{"compound": "gas-phase dissociative electron attachment e⁻ + SiMe3I → SiMe2I + CH3⁻", "method": "PBE0-D3(BJ)//ωB97X-D3(BJ)", "remark": "not checked against measurements", "reaction threshold energy from thermochemistry at 0 K [eV]": 3.80}
{"compound": "the gas-phase dissociative electron attachment e⁻ + GaH2(NEt2) → GaH2⁻ + NEt2", "method": "r2SCAN-D4//ωB97X-D3(BJ)", "remark": "not checked against measurements", "reaction threshold energy from thermochemistry at 0 K [eV]": 2.06}
{"compound": "gas-phase dissociative ionization e⁻ + GaMe2(OSiMe3) → GaMe(OSiMe3)⁺ + CH3 + 2 e⁻", "method": "B2GP-PLYP-D3(BJ)//ωB97X-D3(BJ)", "remark": "not checked against measurements", "reaction threshold energy from thermochemistry at 0 K [eV]": 9.38}
{"compound": "the gas-phase dissociative ionization e⁻ + Sn(nBu)Cl3 → Sn(nBu)Cl2 + Cl⁺ + 2 e⁻", "method": "ωB97M-V//ωB97X-D3(BJ)", "remark": "not checked against measurements", "reaction threshold energy from thermochemistry at 0 K [eV]": 16.78}